Computed values

formula; symmetry; system; functional; remark; result; measured
rhombohedral ScZnInO4; R3m; sheared by +3% between the [0001] and [1-100] axes; LDA; -; "hole effective mass mh* harmonically averaged over directions 1.861 m0; strain energy Es 1.836 meV atom⁻¹; tangential stress 1.594 GPa"; -
ordered In0.5Ga0.5S; -; 2D sheet, keeping the InGaSe2 lattice; r²SCAN; doubtful; hole effective mass mh* harmonically averaged over directions 1.935 m0; -
8H-ZnS; P63mc; -1% biaxial strain parallel to (10-10); LDA; -; hole effective mass mh* harmonically averaged over directions 0.359 m0; unstrained ZnS (phase not stated): hole mass = 0.58 m_e
orthorhombic Sr2OCl2; Cmmm; under an applied pressure of 6 GPa; r²SCAN; doubtful; hole effective mass mh* harmonically averaged over directions 1.984 m0; -
trigonal ordered MoSe0.25Te1.75; P3m1; -; LDA; -; "hole effective mass mh* harmonically averaged over directions 1.220 m0; VRH shear modulus G 33.27 GPa; VRH-averaged elastic modulus E 80.23 GPa; single-crystal elastic constant C11 143.4 GPa; single-crystal elastic constant C12 37.31 GPa"; -
monoclinic YGaAl4N6; Cm; +3% biaxial strain parallel to (100); GGA-PBEsol; -; "hole effective mass mh* harmonically averaged over directions 1.395 m0; strain energy Es 18.09 meV atom⁻¹; avg. in-plane stress (+ = tension) 7.843 GPa"; -
orthorhombic ordered Hf0.25Ti0.75O2; Cmmm; uniaxial [100] strain of +2%, laterally clamped; GFN1-xTB (tight binding); -; "hole effective mass mh* harmonically averaged over directions 0.827 m0; strain energy Es 3.141 meV atom⁻¹; axial stress under uniaxial loading (tensile positive) 5.110 GPa"; -
monoclinic ordered Ge1.5Si1.5N4; Pm; +2.4% biaxial strain parallel to (100); PBE+D3; -; hole effective mass mh* harmonically averaged over directions 1.178 m0; -
tetragonal ordered Hf0.5Ti0.5O2; P-421m; ε_[100] = +0.5%, uniaxial; GGA-PBE; -; "hole effective mass mh* harmonically averaged over directions 2.536 m0; strain energy Es 0.101 meV atom⁻¹; axial stress under uniaxial loading (tensile positive) 0.709 GPa"; -
trigonal GaAl2PAs2; P3m1; ε_[0001] = -1.5%, uniaxial; r²SCAN; -; "hole effective mass mh* harmonically averaged over directions 0.231 m0; strain energy Es 2.298 meV atom⁻¹; axial stress under uniaxial loading (tensile positive) -2.214 GPa"; -
trigonal ordered In0.25Ga0.75Se; P3m1; -; PBE+D3(BJ); -; "hole effective mass mh* harmonically averaged over directions 0.169 m0; VRH shear modulus G 18.04 GPa; VRH-averaged elastic modulus E 45.13 GPa; single-crystal elastic constant C11 83.26 GPa; single-crystal elastic constant C12 23.78 GPa"; -
RbInZr2O6; I-42m; -; revPBE; -; hole effective mass mh* harmonically averaged over directions 1.482 m0; -
monoclinic MgInSe2I; P2/m; -; r²SCAN; -; hole effective mass mh* harmonically averaged over directions 0.466 m0; -
β-GaN; -; -; LDA; -; hole effective mass mh* harmonically averaged over directions 0.362 m0; GaN (zincblende, wurtzite): hole mass = 0.6 m_e (300 K)
orthorhombic ordered Sc0.625In0.375N; Pmm2; -; r²SCAN; -; hole effective mass mh* harmonically averaged over directions 0.661 m0; -
Lu2TaNbO8; P2; +2.4% biaxial strain in the (010) plane, other dimensions held; GGA-PBE; doubtful; "hole effective mass mh* harmonically averaged over directions 1.497 m0; strain energy Es 16.93 meV atom⁻¹"; -
BaSrTi2O6; Pmm2; +2.4% uniaxial strain along [001], other dimensions held; SCAN; doubtful; hole effective mass mh* harmonically averaged over directions 1.249 m0; -
CdZnW2O8; P2; +4.5% shear strain between [001] and [010]; GGA-PBE; doubtful; hole effective mass mh* harmonically averaged over directions 1.899 m0; -
CuAu-I Ga0.5Al0.5As; -; ε_[100] = -3%, uniaxial; PBE+D3(BJ); -; hole effective mass mh* harmonically averaged over directions 0.178 m0; -
orthorhombic HfO2; Pca21; +1% biaxial strain parallel to (001); SCAN; -; "hole effective mass mh* harmonically averaged over directions 1.893 m0; strain energy Es 2.862 meV atom⁻¹; avg. in-plane stress (+ = tension) 4.467 GPa"; -
In3Ga2Al3P8; Cm; +0.75% biaxial strain in the (001) plane; GGA-PBEsol; -; "hole effective mass mh* harmonically averaged over directions 0.252 m0; strain energy Es 1.153 meV atom⁻¹; avg. in-plane stress (+ = tension) 1.154 GPa"; -
W3MoS8; Pmm2; +1.6% biaxial strain in the (010) plane; LDA; -; hole effective mass mh* harmonically averaged over directions 0.609 m0; -
monoclinic LaLuSc2O6; Pm; -; r²SCAN; doubtful; hole effective mass mh* harmonically averaged over directions 1.459 m0; -
zincblende AlP; F-43m; sheared by +0.75% between the [110] and [001] axes; r²SCAN; -; "hole effective mass mh* harmonically averaged over directions 0.365 m0; strain energy Es 0.244 meV atom⁻¹; tangential stress 0.507 GPa"; -